I1 Tl1 (space group Fm-3m), in the TlAt lattice by PET-MAD-S 1.6 (machine-learned potential) (remark: without LO-TO splitting) => highest optical phonon frequency at Γ 41 cm⁻¹; vs experiment: unstrained I1 Tl1 (CsCl type, Pm-3m): zone-centre TO phonon 53 cm⁻¹ (infrared absorption)
K3 Nb1 O4 (space group Imm2), in the Tl3NbO4 lattice by r²SCAN (remark: without LO-TO splitting) => highest optical phonon frequency at Γ 860 cm⁻¹
Al3 As1 Bi3 In1 (space group Amm2), in the InAl3AsSb3 lattice by r²SCAN (remark: without LO-TO splitting) => highest optical phonon frequency at Γ 349 cm⁻¹
AlB2-type TiB2 by r²SCAN (remark: without LO-TO splitting) => highest optical phonon frequency at Γ 894 cm⁻¹
Bi6 Ga5 In1 (space group P3m1), under biaxial strain of -3% in the (0001) plane by PBEsol (remark: without LO-TO splitting) => highest optical phonon frequency at Γ 187 cm⁻¹
Ti (space group P6/mmm), +1.5% uniaxial strain along [0001] by MEAM (force field) (remark: without LO-TO splitting) => highest optical phonon frequency at Γ 255 cm⁻¹
CuC4N2H4Cl2 (space group C2/m) by rVV10 (remark: without LO-TO splitting) => highest optical phonon frequency at Γ 3142 cm⁻¹
Al1 Cu1 Ru2 (space group Fm-3m) by r²SCAN (remark: without LO-TO splitting) => highest optical phonon frequency at Γ 337 cm⁻¹
Al2 Cu1 Pd4 Zn1 (space group Cmmm) by PBEsol (remark: without LO-TO splitting) => highest optical phonon frequency at Γ 297 cm⁻¹
Nb4 Ni1 (space group Fmmm) by PET-OMat-S (machine-learned potential) (remark: without LO-TO splitting) => highest optical phonon frequency at Γ 230 cm⁻¹
Ag1 Ga1 Hg2 Te4 (space group I-42m), under biaxial strain of +1.2% in the (001) plane by r²SCAN (remark: without LO-TO splitting) => highest optical phonon frequency at Γ 192 cm⁻¹
Ag1 C1 La2 (space group R-3m) by MACE-MPA-0 (machine-learned potential) (remark: without LO-TO splitting) => highest optical phonon frequency at Γ 268 cm⁻¹